Calculated properties

ZB GaAs, Pt incorporated on the Ga sublattice (Pt<sub>Ga</sub>), net charge +1, S = 1 spin state, roughly Cs-symmetric / DD-PBE0 on HSE06 geometries (remark: the ground state is unsure; sensitive to the k-mesh) / net spin on all the As atoms: 1.10 electrons / net spin on all the Ga atoms: 0.35 electrons / net spin on all the Pt atoms: 0.55 electrons
C (Fd-3m, No. 227), As–N defect pair (As<sub>C</sub>–N<sub>C</sub>), charge state +1, total spin 1/2, point group approx. Cs / DD-PBE0 on HSE06 geometries / net spin on all the As atoms: 0.01 electrons / net spin on all the C atoms: 0.83 electrons / net spin on all the N atoms: 0.17 electrons